At the r²SCAN+U level, titanium vanadium oxide (TiV2O4) (Fd-3m, no. 227) (gap: HSE06, wavelength: 589, thickness: 30) shows a theoretical EP at the smallest direct gap of 0.01 eV.
According to DFT-r2SCAN, ZnWO4 (P2/c) (gap: HSE06, wavelength: 589, thickness: 500) has a theoretical EP at the smallest direct gap of 0.41 eV.
According to DFT-r2SCAN, ScTaP2O12S (Cc, no. 9) has a theoretical EP at the smallest direct gap of 0.05 eV.
According to r²SCAN+rVV10, indium sulfide (InS) (P63/mmc, no. 194) has a theoretical EP at the smallest direct gap of 2.83 eV.
At the DFT-r2SCAN level, Mg2CdO3 (P-3m1) (gap: HSE06, wavelength: 589, thickness: 500) shows a theoretical EP at the smallest direct gap of 0.00 eV.
According to DFT-r2SCAN, lutetium tantalum oxide (LuTaO4) (P2/c, no. 13) has a theoretical EP at the smallest direct gap of 0.48 eV.
At the DFT-r2SCAN level, rock salt YN (Fm-3m, no. 225) shows a theoretical EP at the smallest direct gap of 3.36 eV and a theoretical absorption onset relative to the band gap of 0.40 eV.
According to DFT-r2SCAN, Mg3Te2Se (Cmc21, no. 36) has a theoretical EP at the smallest direct gap of 4.52 eV.
At the DFT-r2SCAN level, beta-NaFeO2-type GaLiS2 shows a theoretical EP at the smallest direct gap of 3.13 eV.
According to DFT-r2SCAN, pyrochlore Hf2Y2O7 (gap: own, wavelength: 589, thickness: 500) has a theoretical EP at the smallest direct gap of 0.15 eV.
According to r²SCAN+U, vanadium oxide (VO) (Pmmn, no. 59) has a theoretical EP at the smallest direct gap of 0.00 eV, a theoretical absorption onset relative to the band gap of 0.58 eV, a refractive-index anisotropy at 589 nm of 0.148 and a n at 589 nm of 2.56.
At the DFT-r2SCAN level, gallium aluminum oxide (Ga4Al2O9) (C2/m, no. 12) shows a theoretical EP at the smallest direct gap of 2.40 eV.
According to DFT-r2SCAN, huntite-type YGa3B4O12 (R32, no. 155) has a theoretical EP at the smallest direct gap of 1.80 eV.
At the DFT-r2SCAN level, layered NbLiO2 (gap: HSE06, wavelength: 800, thickness: 500) shows a theoretical EP at the smallest direct gap of 3.11 eV.
According to r²SCAN+rVV10, In4Sb2S9 (P-3c1, no. 165) has a theoretical EP at the smallest direct gap of 0.11 eV.
According to DFT-r2SCAN, barium yttrium oxide (BaY2O4) (Pnma, no. 62) (gap: HSE06, wavelength: 589, thickness: 500) has a theoretical EP at the smallest direct gap of 0.00 eV.
According to DFT-r2SCAN, MgZnS2 (Pna21) has a theoretical EP at the smallest direct gap of 10.97 eV.
According to r²SCAN+U, zircon-type VGdO4 has a theoretical EP at the smallest direct gap of 0.00 eV, a theoretical absorption onset relative to the band gap of 0.26 eV, a refractive-index anisotropy at 589 nm of 0.209 and a n at 589 nm of 2.25.
According to r²SCAN+U+rVV10, Cs3Mo2Br9 (P63/mmc) has a theoretical EP at the smallest direct gap of 0.00 eV and a theoretical absorption onset relative to the band gap of 0.25 eV.
According to r²SCAN+U, inverse spinel Fe2NiO4 (Imma, no. 74) (gap: HSE06, wavelength: 589, thickness: 50) has a theoretical EP at the smallest direct gap of 0.54 eV.
At the DFT-r2SCAN level, Ag2KAsO4 (I-42m, no. 121) (gap: HSE06, wavelength: 589, thickness: 500) shows a theoretical EP at the smallest direct gap of 0.54 eV.
According to DFT-r2SCAN, Pb2OF2 (P42/nmc, no. 137) has a theoretical EP at the smallest direct gap of 3.43 eV.
According to DFT-r2SCAN, alpha-CdP2 has a theoretical EP at the smallest direct gap of 0.09 eV.
At the DFT-r2SCAN level, Mo3AlMgLiO12 (R-3, no. 148) shows a theoretical EP at the smallest direct gap of 0.06 eV.